First-principles data

r²SCAN gives an ordered alloy with Y substituting for 1 of 8 Ga atoms in GaAs (gallium(III) arsenide) in F-43m (cell formula Ga7YAs8, SG F-43m, charge 0) a mean lattice constant a (of the host's cell) of 5.791 Å and a volume change per Y atom (from the pure host) of 23.8 Å³.